adsorbed Al(CH3CH(CH2)CH3)I2 on the Al-terminated (110) facet of Al3Ta by r2SCAN+rVV10//rev-vdW-DF2 (remark: the same calculation in rev-vdW-DF2 missed its lab check) → adsorption energy E_ads (negative = bound) -2.42 eV, formation energy ΔEf with respect to solid aluminum and gaseous CH4, HI and H2 -1.57 eV
S/Ge(100) adatom system (clean substrate, p(2×2) asymmetric-dimer model), θ = 0.78 nm⁻² by r2SCAN+rVV10 (remark: this method missed its lab check) → adsorption energy (negative if bound) -4.08 eV
RuO4 on a free-standing MoS2 monolayer, not dissociated, surface concentration 0.72E14 cm-2 by rev-vdW-DF2//r2SCAN+rVV10 (remark: not checked against measurements) → adsorption energy (negative if bound) -0.33 eV
EtI adsorbed on bare Mo(110), not dissociated, surface concentration 0.89E14 cm-2 by rev-vdW-DF2 (remark: the same calculation in r2SCAN+rVV10 missed its lab check; at best metastable, as a reacted form is lower in r2SCAN+rVV10) → adsorption energy (negative if bound) -1.41 eV